Computed values

With HSE06, we obtain for Na2BaAgCd2P3 (C222_1) a computed band gap of 0.9 eV.
Calculations on orthorhombic calcium hafnate (Pnma) with HSE06 yield a computed band gap of 6.2 eV.
Calculations on ScNb3O6 (P6_322) with HSE06 yield a computed band gap of 2.0 eV.
Calculations on WOCl2 (tungsten oxydichloride) (C2/m) with HSE06+D3 yield a computed band gap of 0.0 eV.
With HSE06, we obtain for BiGeTe3 (Cmc21) a computed band gap of 0.9 eV.
Calculations on TlAuGeTe3 (P4/mcc) with HSE06 yield a computed band gap of 0.8 eV.
Calculations on Pd3PtHg4 (I4/mmm) with r²SCAN yield a computed band gap of 0.0 eV.
With r²SCAN, we obtain for ScTaO4 (I-4m2) a computed band gap of 3.2 eV.
In the lab, IrBi2 (P21/c) shows a band gap of 0 eV (monoclinic, a metal, no gap). With HSE06, we obtain for IrBi2 (P2_1/c) (remark: without spin-orbit coupling) a computed band gap of 0.0 eV.
Experiment gives BeO (adamantine) a band gap of 10.5 eV (300 K). With evGW0, we obtain for BeO (P42/mnm) a computed band gap of 11.1 eV.
Calculations on RuAl3 (Pm-3m) with r²SCAN yield a computed band gap of 0.0 eV.
With HSE06, we obtain for LiTlS (P4/nmm) a computed band gap of 1.6 eV.
With HSE06, we obtain for Be4GeTe5 (P3m1) a computed band gap of 1.1 eV.
With r2SCAN0, we obtain for HoLuF6 (Fm-3m) (remark: 4f levels left out) a computed band gap of 10.4 eV.
Calculations on Bi4GeSe7 (P-3m1) with HSE06 yield a computed band gap of 0.7 eV.
With HSE06, we obtain for YAgO2 (P63/mmc) a computed band gap of 3.9 eV.
With HSE06, we obtain for KDyS2 (R-3m) (remark: 4f levels left out) a computed band gap of 3.2 eV.
Calculations on Mo4P3Te2 (R-3m) with r2SCAN+D4 yield a computed band gap of 0.0 eV.
With DD-r2SCANH with spin-orbit coupling, we obtain for HgGeF6 (P-1) a computed band gap of 7.0 eV.
With HSE06, we obtain for TiCl2 (titanium dichloride) (P6_3/mmc) a computed band gap of 1.3 eV.
When PbBi2Se4 (R-3m) is measured, the band gap is 0.32 eV. With HSE06+D3, we obtain for PbBi2Se4 (R-3m) (remark: without spin-orbit coupling) a computed band gap of 0.7 eV.
Calculations on SrCa2GeS4 (Cm) with HSE06 yield a computed band gap of 1.7 eV.
Calculations on La6PoO12 (R-3) with r²SCAN yield a computed band gap of 1.7 eV.
Experiment gives LaTa3O9 (perovskite) a band gap of 3.87 eV. Calculations on LaTa3O9 (Pnma) with HSE06 yield a computed band gap of 4.3 eV.